Crystal, Case, Method, Remark, "Si 2p XPS binding energy shift from the pristine host (initial-state approximation, one atom 3.2 Å away from the defect center) [eV]", "Si 2p XPS binding energy shift from the pristine host (initial-state approximation, one atom 3.4 Å away from the defect center) [eV]", "Si 2p XPS binding energy shift from the pristine host (initial-state approximation, one atom 4.3 Å away from the defect center) [eV]"
4H-silicon carbide, "nearest-neighbor O_C–N_C pair, 4H phase, -1 charge state, occupying two C sites, one coordinated by 4 Si at 1.89 Å and the other by 4 Si at 1.88–1.90 Å", r2SCAN, such values missed their lab check; the frozen core may make Si's shifts 10 to 20% too large, -0.78, -0.16, -0.50